{"formula": "triclinic Na4Ni5O10", "sg": "P-1", "xc": "Boltzmann equation in r2SCAN+U", "remark": "without scattering by spins", "κ_lat anisotropy ratio (max/min) at 300 K from BTE calculations using r2SCAN with a Hubbard U correction": 2.30, "lattice thermal conductivity along the least conductive direction at 300 K (BTE, r2SCAN+U) [W/m-K]": 4.67, "orientation-averaged phonon thermal conductivity at T = 300 K from r²SCAN+U Boltzmann transport calculations [W/m-K]": 8.37}